First-principles data

1. cubic ZnS (F-43m) doped with Cl on 3.12% of the S sites (8.0×10²⁰ cm⁻³), periodic array of neutral dopants, at the undoped r2SCAN lattice, no spin-orbit coupling: LAK on r2SCAN geometries (remark: not checked against measurements) number of free electrons per dopant 1
2. Ge-I, substitutional bismuth next to substitutional boron (Bi_{Ge}–B_{Ge}), at the measured lattice, charge 0, C3v symmetry, local vibrational mode: the highest of 2, 2-fold degenerate: HSE06 hybrid DFT harmonic wavenumber (64-site cell, one k-point) 558 cm-1
3. a-In–Ga–Zn–O with cation ratio In:Ga:Zn = 3:2:1, In atom (with a share of the trapped electrons; neighbours O at 2.27, 2.29, 2.31 and 2.42 Å; nearest metal Ga at 2.85 Å; 1.67 Å from the defect) at an O vacancy holding one H (charge -1; as H on metal; the missing O was bonded to 1 In, 1 Ga and 1 Zn; nearest metals In at 1.7 Å, Ga at 1.8 Å, Ga at 2.7 Å, Ga at 3.1 Å and In at 3.7 Å): r2SCAN meta-GGA (remark: not checked against measurements; a learned potential made the glass; metals trap two of the electrons, and in HSE06 such forms are almost never as stable as charge +1; includes a lasting rearrangement of the glass; without the cell's charged background, about 0.2 eV higher per unit of positive charge; with the core hole its sign may differ) initial-state In 1s binding-energy shift (relative to its element's mean in the defect-free film) 0.45 eV, initial-state In 1s binding-energy shift (relative to the same atom without the defect) 0.19 eV
4. amorphous InGaO_x (In/Ga = 1/5), Ga atom (bonded to 4 O; 3.60 Å from the defect) at an O vacancy (charge 0; the missing O was bonded to 1 In and 2 Ga; nearest metals Ga at 1.5 Å, Ga at 1.7 Å, In at 2.2 Å, Ga at 3.5 Å and Ga at 3.6 Å): r2SCAN meta-GGA (remark: such values missed their lab check; a learned potential made the glass) quadrupole coupling C_Q of ⁷¹Ga 29.5 MHz, field-gradient asymmetry η 0.73
5. MoO(NH₂)Cl₃* + H* → MoO(NH₂)Cl₂* + HCl* on the Mo/N-terminated β-Mo₂N(001) surface: harmonic transition-state theory on r2SCAN+rVV10//rev-vdW-DF2 (remark: the same calculation in rev-vdW-DF2 missed its lab check on barriers; a much lower path may exist; the path's real top is probably higher; only an estimate, as no saddle converged) log10 of the forward rate constant in s⁻¹ (200 °C, per site at unit coverages) -35.1, log10 of the forward rate constant in s⁻¹ (300 °C, per site at unit coverages) -26.6, log10 of the forward rate constant in s⁻¹ (400 °C, per site at unit coverages) -20.7, log10 of the backward rate constant in s⁻¹ (300 °C, per site at unit coverages) -16.7
6. pristine monoclinic ZrO₂(-111), surface O atom (bonded to 2 Zr, and to B of the adsorbate; level with the adsorbate-free surface's top heavy atom) beside intact adsorbed BCl3, coverage 0.75 per nm²: r2SCAN+rVV10 shortest bond length O-Zr 2.12 Å, longest bond length O-Zr 2.21 Å, bond length O-B (to the adsorbate) 1.37 Å
7. a-In–Ga–Zn–O with cation ratio In:Ga:Zn = 1:2:1, hydroxyl's O at an O vacancy holding two H (charge +2): r2SCAN ΔSCF (remark: a learned potential made the glass; without the cell's charged background, about 0.2 eV higher per unit of positive charge; some sites include a lasting rearrangement of the glass) core-level O 1s binding-energy shift (relative to its element's mean in the defect-free film, mean over 8 sites) 1.47 eV, core-level O 1s binding-energy shift (relative to its element's mean in the defect-free film, lowest of 8 sites) 0.86 eV, core-level O 1s binding-energy shift (relative to its element's mean in the defect-free film, highest of 8 sites) 2.08 eV
8. isolated Co atom adsorbed on Cu(111) covered by two pseudomorphic Ni overlayers: transition-state theory on PBEsol (remark: not checked against measurements; the added element's arrangement is assumed; only a scale, as the barrier is under 3 kT) rate per path of hopping in the easiest direction (250 °C) 1.7e+11 s⁻¹, rate per path of hopping in the easiest direction (400 °C) 3.3e+11 s⁻¹
9. Cl/Co(0001) with 6.3 Cl atoms nm⁻² adsorbed on the originally clean surface, removal of one surface atom as CoCl2(g), 0.63 nm² cell: r2SCAN+rVV10 (remark: not checked against measurements; an upper bound) removal energy (at the easiest site found, with any ligands taken from the surface) 5.63 eV
10. a-Si:H with 10 at.% H (H₁₂Si₁₀₈ model), one Kr atom, at one cell's bottleneck, in a ring of 16 Si atoms, centred 1.36 Å from the nearest atom of the undisturbed glass, closest contact Kr to H 2.31 Å, at the transition state: r2SCAN+rVV10 (remark: a learned potential made the glass) harmonic wavenumber of the guest with the glass held still (highest mode) 170 cm-1, harmonic wavenumber of the guest with the glass held still (2nd highest mode) 120 cm-1
11. Cl transfer to the surface (Ta(CH₃)₃Cl₂* → Ta(CH₃)₃Cl* + Cl*) on the Si-terminated TaSi₂(10-12) slab with a preadsorbed H layer of 13.8 atoms nm⁻², 1.53 nm² cell: optB88-vdW//rev-vdW-DF2 (remark: the same calculation in rev-vdW-DF2 missed its lab check on clean surfaces' barriers; the surface itself rearranges) activation barrier from the adsorbed reactant 0.96 eV, energy of the transition state relative to the gas-phase reactant 0.22 eV
12. reaction AlH2(iPr-amd)* → AlH(iPr-amd)* + H* on Al-terminated Ni2Al3(10-11), iPr-amd: N,N'-diisopropylacetamidinate: rev-vdW-DF2 Al-H distance in the transition state (breaking bond) 2.36 Å, magnitude of the transition state's imaginary frequency (rigid slab) 25 cm-1, net Bader charge on the adsorbate in the transition state -1.19 e, zero-point correction to the forward barrier -0.02 eV
13. tetragonal SrTiO₃(001) with TiO₂ termination, initially bare, after uptake of 0.8 HCl/nm², 1.21 nm² cell: r2SCAN+rVV10 mean Bader charge before the modification (surface Ti bonded to 1 Cl of the added atoms) 2.29 e, mean Bader charge after the modification (surface Ti bonded to 1 Cl of the added atoms) 2.31 e, mean length of the intact back bonds to O before the modification (surface Ti bonded to 1 Cl of the added atoms) 1.929 Å, mean length of the intact back bonds to O after the modification (surface Ti bonded to 1 Cl of the added atoms) 2.015 Å
14. hafnon (HfO₄Si), substitutional potassium on the silicon site (K_{Si}): DD-RSH-CAM distance from the K atom to its nearest neighbour, O (charge 0) 2.28 Å, displacement of the K atom from the lattice site (charge 0) 1.46 Å, distance from the K atom to its nearest neighbour, O (charge -1) 2.27 Å, displacement of the K atom from the lattice site (charge -1) 0.91 Å, distance from the K atom to its nearest neighbour, O (charge -3) 2.18 Å, displacement of the K atom from the lattice site (charge -3) 0.89 Å
15. C (space group Fd-3m), S on C's site next to interstitial H, net spin 1 μB at charge 0 and 0 μB at charge -1: DD-r2SCAN mass-weighted displacement ΔQ between the charge states (0/-1) 0.74 amu^½ Å, largest displacement of an atom between the charge states (0/-1) 0.10 Å
16. AbA–BcB stacking of bilayer MoSSe with its Se-Mo-S sheets in Se-to-Se contact, at -4% biaxial strain, sites lettered from the bottom, anions in capitals: r2SCAN+rVV10 (remark: not checked against measurements) electron transfer from the lower layer to the upper 0.60 ×10¹² cm⁻²
17. vanadium nitride (VN) (space group P-6m2), cadmium diffusion via vacancies, on V's site, paired with a vacancy of V: PBEsol on r2SCAN geometries (remark: not checked against measurements; a structure wasn't relaxed in its final electronic state) solute-vacancy binding energy (positive if they attract) 0.63 eV
18. β-ZrF₄(100) bearing one additional ZrF₄ unit, ligand transfer F* + Sn(acac)2 → acac* + SnF(acac), which hands acac to the added Zr atom (originally bonded to 6 F), 1.54 nm² cell: ωB97M-V//r2SCAN+rVV10 (remark: not checked against measurements) reaction energy (from the separated reactants to the separated products, in the surface's lowest form found) -1.08 eV
19. nitrogen vacancy near the Al₂O₃/GaN(0001) interface, 4.1 Å into the GaN from interface 1, the Ga face, (0001), of GaN against Al2O3: r2SCAN meta-GGA (remark: one site in one model; one charge is only metastable; the same calculation in HSE06 missed its lab check) transition level above valence band of GaN (+3/+2) -0.06 eV, transition level above valence band of GaN (+3/+1) -0.07 eV, transition level above valence band of GaN (+2/+1) -0.08 eV, transition level above valence band of GaN (0/-1) 2.44 eV
20. a Si dangling bond (backed by three N) with B in place of the Si near the interface of Si3N4 on the polar faces of Al0.25Ga0.75N, 1.0 Å into the amorphous Si3N4 from interface 2, the N face, (000-1), of Al0.25Ga0.75N against Si3N4: HSE06 hybrid DFT (remark: one site in one model; not checked against measurements) passivation reaction energy (negative if exothermic) exchanging atoms with α-rhombohedral B and Si (Fermi level at mid-gap of Al0.25Ga0.75N) 0.51 eV
21. amorphous InZnO_x (In/Zn = 1/2), O atom (bonded to 2 In and 2 Zn; to 1 In and 3 Zn without the defect; 3.75 Å from the defect) at interstitial H (charge -1; as a hydroxyl; nearest metals Zn at 2.5 Å, Zn at 2.5 Å, In at 2.7 Å, In at 2.9 Å and Zn at 3.0 Å): HSE06 on r2SCAN geometries (remark: such values missed their lab check; a learned potential made the glass; it may ionize in a larger cell; metals trap two of the electrons, and in HSE06 such forms are almost never as stable as charge +1; includes a lasting rearrangement of the glass) quadrupole coupling C_Q of ¹⁷O 3.82 MHz
22. gas-phase ligand exchange SiH(CH3)3 + Si(CH3)3(N(CH3)2) → SiH(CH3)2(N(CH3)2) + Si(CH3)4: transition-state theory with Eckart tunneling on ωB97M-V//ωB97X-D3(BJ) (remark: not checked against measurements) log10 of the reaction probability per collision (100 °C, high-pressure limit) -39.8, log10 of the reaction probability per collision (200 °C, high-pressure limit) -33.1, log10 of the reaction probability per collision (300 °C, high-pressure limit) -28.7, log10 of the reaction probability per collision (400 °C, high-pressure limit) -25.6
23. amorphous GaZnO_x (Ga/Zn = 1/2), Zn atom (bonded to 4 O; 3.77 Å from the defect) at interstitial H (charge +1; as a hydroxyl; nearest metals Ga at 2.5 Å, Zn at 2.5 Å, Zn at 2.8 Å, Ga at 3.0 Å and Zn at 3.3 Å): r2SCAN meta-GGA (remark: not checked against measurements; a learned potential made the glass; includes a lasting rearrangement of the glass; without the cell's charged background, about 0.2 eV higher per unit of positive charge; with the core hole its sign may differ) initial-state Zn 1s binding-energy shift (relative to its element's mean in the defect-free film) -0.46 eV, initial-state Zn 1s binding-energy shift (relative to the same atom without the defect) 0.07 eV
24. monoclinic HfO2 (space group P21/c), In on Hf's site next to In on Hf's site, charge -1, spin 1/2, about C1 symmetry, nucleus: Hf with 7 O at 2.01 to 2.26 Å, 3.65 Å from the atom with the most spin: r2SCAN on HSE06 geometries (remark: this charge is never the stable one; the isotropic part lacks core polarization) isotropic ¹⁷⁷Hf hyperfine coupling a -2.28 MHz, axial ¹⁷⁷Hf hyperfine coupling b (A∥ = a + 2b) 0.03 MHz